Computed values

CsNaGeF6 (C2, #5) was studied in DFT-HSE06, where its calculated band gap equals 8.3 eV.
a (10-11)-oriented HfTi6Sn4 surface (R-3m, #166) (thickness t = 4.8 Å) was studied in DFT-HSE06, where its calculated band gap equals 0.0 eV.
In the lab, bulk Gd2CuO4 (I4/mmm) shows an optical gap of 1.36 eV. Within DFT-HSE06, a (100)-oriented gadolinium copper oxide surface (I4/mmm, #139) (thickness t = 7.7 Å) is found to have a calculated band gap of 0.0 eV.
Within DFT-HSE06, a (101)-oriented V5WRu4 surface (P4/mmm, #123) (thickness t = 11.7 Å) is found to have a calculated band gap of 0.0 eV.